DFT results

According to hybrid DFT (HSE06), Nb4AlSiC2 (space group P-6m2) has a density of states within about 0.4 eV of the Fermi level of 0.286 states/eV per atom.